Compound  Symmetry  System  Theory  Surface energy σ [J m-2]
SrGaP  Pnma  (001) face, 8.7 Å thin film  PBEsol  0.72
Pt2Ni  I4/mmm  (100) surface, 5.4 Å film  r²SCAN  2.00